a freestanding ZrO₂ membrane with (110) faces and 6 cation layers, derived from the tetragonal P42/nmc polymorph (indexed with a = 3.6 Å, b = 3.6 Å, c = 5.2 Å, clean slab biaxially strained by -1.5%) was studied in r²SCAN+rVV10 (remark: not checked against measurements; it may have no barrier to the lower form; only metastable; the k-mesh can miss a band edge), where its average ionization potential of the two surfaces equals 7.63 eV, its electron affinity referenced to the mean vacuum level of the two surfaces equals 3.84 eV and its computed bandgap (counting any surface states) equals 3.78 eV.
an unsupported 5-cation-layer (111) slab cleaved from ferroelectric o-Hf₀.₅Zr₀.₅O₂ (Pca21) ([001] polar axis, Hf and Zr on alternating atomic planes, H₂O adsorbed on both surfaces at 6 per 45 Å² each) was studied in r²SCAN+rVV10 (remark: the same calculation in HSE06 missed its lab check; some molecules are loosely bound and turn easily; sensitive to the arrangement of H; the k-mesh can miss a band edge), where its depth of the bulk valence band maximum below the vacuum level of the positive polar face equals 5.04 eV and its ionisation energy from the bulk band edge (polarisation's negative face) equals 7.80 eV.
Within HSE06 on r²SCAN+rVV10 geometries, a suspended 2-cation-layer-thick membrane cut parallel to the (010) plane of polar orthorhombic HfO₂ (Pmn2_1) (indices based on a 3.4 × 5.1 × 3.8 Å unit cell, bare surfaces) (remark: not checked against measurements; the k-mesh can miss a band edge) is found to have an average ionization potential of the two surfaces of 9.01 eV, an electron affinity referenced to the mean vacuum level of the two surfaces of 2.71 eV and a computed bandgap (counting any surface states) of 6.30 eV.
a wurtzite ZnO (0001) slab model (space group P63mc, 3 cation layers, no substrate) (2 by 2 cell, the positive face taking up 2 F⁻ and the negative face the same number of H⁺ for every 36 Å²) was studied in one-shot HSE06 on r²SCAN+rVV10 orbitals and geometries (remark: this method missed its lab check; sensitive to the arrangement of H; the k-mesh can miss a band edge), where its depth of the bulk valence band maximum below the vacuum level of the positive polar face equals 7.82 eV and its ionisation energy from the bulk band edge (polarisation's negative face) equals 6.06 eV.
a free-standing brookite TiO₂(100) slab with 6 cation layers (hkl in the 9.2 × 5.4 × 5.1 Å cell setting, O → 2 Cl substitution at a coverage of 1 per 28 Å² on each surface) was studied in r²SCAN+rVV10 (remark: not checked against measurements; the k-mesh can miss a band edge), where its average ionization potential of the two surfaces equals 8.00 eV, its electron affinity referenced to the mean vacuum level of the two surfaces equals 5.83 eV and its computed bandgap (counting any surface states) equals 2.17 eV.
a free-standing (100) film of 6 cation layers cut from θ (C2/m) Al2O3 (indexed on a 11.8 × 2.9 × 5.6 Å cell, 2×1 cell, with 3 H2O taken up on each face per 33 Å² cell) was studied in one-shot HSE06 on r²SCAN+rVV10 orbitals and geometries (remark: not checked against measurements; some molecules are loosely bound and turn easily; sensitive to the arrangement of H; the k-mesh can miss a band edge), where its average ionization potential of the two surfaces equals 6.38 eV, its electron affinity referenced to the mean vacuum level of the two surfaces equals 1.02 eV and its computed bandgap (counting any surface states) equals 5.36 eV.
a β-Ga₂O₃(001) slab in vacuum (6 cation layers, bulk space group C2/m) (indexed with a = 12.2 Å, b = 3.0 Å, c = 5.8 Å, (2×1) slab, each surface with 4 adsorbed HF per 37 Å²) was studied in r²SCAN+rVV10 (remark: not checked against measurements; some molecules are loosely bound and turn easily; sensitive to the arrangement of H; the k-mesh can miss a band edge), where its average ionization potential of the two surfaces equals 9.32 eV, its electron affinity referenced to the mean vacuum level of the two surfaces equals 6.24 eV and its computed bandgap (counting any surface states) equals 3.07 eV.